First-principles data

Ti2ZrCoRh2 [I4mm] / HSE12 (remark: doubtful: it includes the strain energy of another functional's geometry) / mixing energy relative to Ti2ZrCo3 and Ti2ZrRh3 in the P4/mmm structure: -159.1 meV per atom